Calculated properties

1. ordered WSe1.5Te0.5 in P3m1: rev-vdW-DF2 directionally averaged hole effective mass (harmonic mean) 1.046 m₀
2. KCuTiN2 in P-4m2, +1% biaxial strain in the (001) plane, other dimensions held: GGA-PBEsol directionally averaged hole effective mass (harmonic mean) 1.408 m₀, strain energy per atom 1.993 meV per atom, mean in-plane normal stress in the tension-positive convention 2.679 GPa
3. MgCdZn2O4 in Pm, -1% uniaxial strain along [001]: DFT-LDA directionally averaged hole effective mass (harmonic mean) 0.557 m₀, strain energy per atom 0.422 meV per atom, uniaxial stress (+ tensile, − compressive) -0.995 GPa
4. TaN in I41md, +2% biaxial strain in the (001) plane, other dimensions held: GLLB-SC directionally averaged hole effective mass (harmonic mean) 0.231 m₀